Computed values

We ran r²SCAN+D4 on orthorhombic AlOF (Pmmn) and found that its heat of formation is -3.52 eV/atom.
When tetragonal HfSi2PoO8 (I-4) is calculated with DFT-r2SCAN, the heat of formation is -2.67 eV/atom.
When tetragonal Mg2Pt2SnSi (I-42d) is calculated with DFT-r2SCAN, the heat of formation is -0.68 eV/atom.
When Ba2Pa2O7 (Fd-3m) is calculated with DFT-r2SCAN, the heat of formation is -3.65 eV/atom.
We ran DFT-r2SCAN on LiCu2P (P-3m1) and found that its heat of formation is -0.33 eV/atom.
When trigonal MgNi2GaGe (P3m1) is calculated with DFT-r2SCAN, the heat of formation is -0.32 eV/atom.
We ran r²SCAN+rVV10 on double perovskite LiBa2ReO6 and found that its heat of formation is -2.65 eV/atom.
When 1T-PtS2 is calculated with r²SCAN+D4, the heat of formation is -0.45 eV/atom. In the lab, PtS2 (P-3m1) shows a formation enthalpy of -110.1 kJ/mol (298 K).